Calculated properties

| crystal | symmetry | case | functional | remark | result |
|---|---|---|---|---|---|
| GeSn3O8 | R3m | - | PBEsol | - | average volume per atom 26.6 A^3/atom |
| Cs3KAg2Bi2 | Pm | - | PBE | - | theoretical density 5.059 g/cm³; mean nearest-neighbour distance 3.360 angstrom; unit cell dimension a 7.023 angstrom; unit-cell parameter b 6.944 angstrom; lattice constant c 7.544 angstrom; angle β between the conventional lattice vectors a and c 107.0 deg |
| ZrTiCS | R3m | (11-20) surface, 5.0 Å film | RPBE | doubtful: it includes the strain energy of another functional's geometry | E_surf 1.70 J m-2 |
| magnesium metaphosphate | C2/m | - | r2SCAN | - | formation energy -2.34 eV/atom |
| Na3Cl2Br | P-6m2 | - | PBE+D3(BJ) | - | calculated VBM–CBM gap 3.89 eV |
| K6Au2Si5Ge3 | Pm | - | WC | doubtful: it includes the strain energy of another functional's geometry | formation energy -0.19 eV/atom |
| Ni4P2SbAsS4 | P1 | - | PBE | - | electronic DOS in a window of about ±0.4 eV centered on the Fermi energy 0.500 states/eV per atom; mixing energy relative to Ni2PAsS2 and Ni2PSbS2 in the P21 structure 6.436 meV atom⁻¹ |
| MoV3O8 | Cm | - | HSE06 | - | maximum atom-resolved spin moment 1.187 Bohr magnetons |
| PbCdSSe(10-10) slab | P63mc | 10.7 Å film | r2SCAN | - | ionization potential (IP) 5.53 eV |
| MgSnZn4O6 | Cm | - | PBE | - | reciprocal of the direction-averaged inverse hole effective mass 2.361 mₑ |
| ordered Rb0.5Na0.5F | R-3m | neutral F vacancy defect (VF), 28-atom cell | PBE | - | calculated largest energy gap near the Fermi level 4.577 eV; calculated highest occupied to lowest unoccupied eigenvalue gap 0.000 eV |
| HfMoSe3Te | P3m1 | neutral Se antisite on the Hf site (SeHf), 24-atom cell | r2SCAN+rVV10 | - | electronic DOS in a window of about ±0.4 eV centered on the Fermi energy 0.210 states/eV per atom |
| 6H-zinc(II) sulfide(10-10) slab | P63mc | 4.4 Å film | PET-OMat-S (machine-learned potential) | - | E_surf 0.73 J m-2 |
| Ru2PtNi(010) slab | C2/m | 5.4 Å film | PBE | - | work function φ 4.76 eV |
| MoPt2-type VNi2(110) slab | - | 6.1 Å film | PET-OMat-S (machine-learned potential) | - | E_surf 2.35 J m-2 |
| Mg3ZnS3O | Amm2 | neutral Mg antisite on the Zn site (MgZn), 32-atom cell | r2SCAN | - | average outward relaxation of the first-neighbor shell around the defect 0.059 angstrom; largest displacement magnitude among host-lattice atoms 0.062 angstrom |
| iridium tribromide | C2/m | ultrathin sheet, 2 layers | LDA | - | CBM depth below vacuum 4.34 eV |
| NiSi2 | Fm-3m | (110) surface, 9.6 Å film | PBE | - | electronic DOS in a window of about ±0.2 eV centered on the Fermi energy 0.320 states/eV per atom |
| TiSSe | P63mc | ultrathin sheet, 1 layer | PBE+D3(BJ) | - | mean nearest-neighbour distance 2.472 angstrom; thickness excluding van der Waals radii 3.127 angstrom; unit cell dimension a 3.377 angstrom |
| Al2InGaTe3Se | Immm | (010) surface, 5.8 Å film | PBEsol | - | electronic DOS in a window of about ±0.2 eV centered on the Fermi energy 0.391 states/eV per atom |
| Li2TaPO6 | R3 | neutral P vacancy defect (VP), 40-atom cell, from the pure elements | AM05 | doubtful: it includes the strain energy of another functional's geometry | defect formation energy 15.55 eV |
| vanadium(IV) oxide(R) | - | (001) facet, 8.2 Å film | PW91 | doubtful: it includes the strain energy of another functional's geometry | E_surf 0.91 J m-2 |
| tetragonal magnesium dihydride(001) slab | - | 4.5 Å film | r2SCAN+D4 | - | ionization potential (IP) 5.25 eV |
| aluminium | - | thin (311)-oriented layer, about 11 Å thick, with Ti for the outermost Al | optB86b-vdW | - | work function φ 3.80 eV |